GeH3⁻ + SiCl3 fragmentation channel in DEA to gaseous Si(GeH3)Cl3 by B2GP-PLYP-D3(BJ)//ωB97X-D3(BJ) (remark: not checked against measurements) -> thermochemical threshold at 0 K 1.67 eV